First-principles data

compound; symmetry; system; method; remark; result
TaSn3S8; C2/m, no. 12; freestanding sheet, 1 monolayer; HSE06+D3(BJ); -; DOS within ~0.2 eV of EF 0.116 states/eV per atom
KZrF5; Immm, no. 71; (0 0 1) surface, 9.1 Å thick; r²SCAN; -; E_vac − E_VBM 9.92 eV
Sr2Pd4Zn3In; P-4m2, no. 115; neutral Zn vacancy (5-fold site), 30-atom supercell, referenced to the pure elements; OFR2; doubtful: it includes the strain energy of another functional's geometry; ΔEf 1.49 eV
Lu2TaNbO8; P2; Ti substituting for Lu (site 2 of 2), 1 in 4; r²SCAN+rVV10; -; "net spin magnetic moment per cell 1 Bohr magnetons; largest on-site spin moment 0.676 Bohr magnetons"
CoPdAu2In; P3m1; neutral In-on-Au antisite (11-fold site), 30-atom cell, from the pure elements; r²SCAN+rVV10; doubtful: it includes the strain energy of another functional's geometry; ΔEf -0.07 eV
β-Y2Si2O7; C2/m; Ru substituting for Si, 1 in 6; GGA-PBEsol; -; substitution energy E_sub 8.06 eV
EuCd2Sb2; P-3m1; (0001) surface, 22.3 Å film; HSE; doubtful: it includes the strain energy of another functional's geometry; surface energy 0.36 J m⁻²
Ba2IrPdIn4; Amm2, no. 38; (0 1 0) surface, 9.0 Å thick; r²SCAN; -; DOS within ~0.2 eV of EF 0.493 states/eV per atom
Hf4S3Se4Te; P3m1, no. 156; Lu substituting for Hf (site 2 of 4), 1 out of 12; r²SCAN+SOC; doubtful: it includes the strain energy of another functional's geometry; substitution energy E_sub 0.01 eV
TaVO5; P4/nmm, no. 129; Sn substituting for vanadium, 1 out of 4; r²SCAN; doubtful; substitution energy E_sub 5.95 eV
CsIF; I4/mmm, no. 139; (1 1 0) surface, 6.2 Å thick; HSE; -; theoretical VBM–CBM gap 3.46 eV
Ca2AuO2Br; R-3m, no. 166; (11-20) surface, 7.5 Å thick; HSE; -; "mean NN distance 2.213 Å; separation of the film's two opposite outermost atomic planes 6.348 Å; shortest interatomic distance 1.992 Å"